Calculated properties

When Rb2PdF5 (P4/mmm) is calculated with SevenNet-l3i5 (machine-learned potential) (remark: without LO-TO splitting), the ω$_{max}$(Γ) is 483 cm-1.

When Br3 Hg1 (C2, monoclinic) is calculated with DFT-PBEsol (remark: without LO-TO splitting), the ω$_{max}$(Γ) is 191 cm-1.